First-principles data

crystal & case & method & remark & CBM at 0.56 of Γ→K vs. vacuum (top surface) [eV] & layer-resolved CBM weight (layer 1, numbered bottom to top) [%] & layer-resolved CBM weight (layer 2, numbered bottom to top) [%] & layer-resolved CBM weight (layer 3, numbered bottom to top) [%] & layer-resolved CBM weight (layer 4, numbered bottom to top) [%] & layer-resolved CBM weight (layer 5, numbered bottom to top) [%] \\
\hline
MoSe$_{2}$ 5-layer with stacking sequence AbA/BcB/CaC/BcB/CaC & stacking written from the bottom layer up, anion sites capitalized & HSE06 on r2SCAN+rVV10 geometries & not checked against measurements & -3.943 & 15 & 29 & 27 & 22 & 6 \\